Simulation summary

| Crystal | Symmetry | Case | Theory | Remark | Result |
|---|---|---|---|---|---|
| Mo4Ta4S2Se13I | Cm, monoclinic | - | HSE03 | - | average DOS within approximately ±0.4 eV of the Fermi level 0.350 states/eV per atom |
| Ga4In3AlP6Sb2 | Pm, monoclinic | - | PET-OMat-S (machine-learned potential) | - | atomic volume 25 Å³/atom |
| RuLa5Te4 | I4/m, tetragonal | - | DFT (r2SCAN) | - | formation enthalpy -1.5 eV per atom |
| LiKBr2 | Cmcm, orthorhombic | neutral Li vacancy, 32-atom host supercell | DFT (r2SCAN) | doubtful: the moment doesn't fit the electron count, so bands are partly filled on this k-mesh | net spin magnetic moment per cell 0.840 μB; highest spin magnetic moment among all atomic sites 0.129 μB |
| ScBaSi (100) surface | P4/nmm, tetragonal | 7.2 Å thick film | HSEsol | - | average DOS within approximately ±0.2 eV of the Fermi level 0.431 states/eV per atom |
| Bi7La3 (010) surface | Cmmm, orthorhombic | 13.1 Å thick film | DFT (LDA) | - | average DOS within approximately ±0.2 eV of the Fermi level 0.536 states/eV per atom |
| perovskite GaLuO3 (100) surface | - | 11.0 Å thick film | MACE-MPA-0 (machine-learned potential) | - | γ_surf 1.3 J m⁻² |
| PtPd3Se8 | R-3, rhombohedral | - | MACE-MPA-0 (machine-learned potential) | - | ΘD (elastic) 220.3 K |
| Sn2Co (101) surface | I4/mcm, tetragonal | 4.1 Å thick film | DFT (PBEsol) | - | γ_surf 1.0 J m⁻² |
| BaMnIrAs2 | I-4m2 | neutral Mn vacancy, 25-atom cell, from the pure elements | DFT (PBEsol) | not the ground state | formation energy E_f 0.6 eV |
| USi3 | Pm-3m, cubic | Sr dopant on a U site, substitution level 1/8 | hybrid DFT (HSE06) | doubtful | substitutional energy 2.8 eV |
| Al4Co2TaTi | Pmm2, orthorhombic | - | BEEF-vdW | - | average DOS within approximately ±0.4 eV of the Fermi level 0.536 states/eV per atom |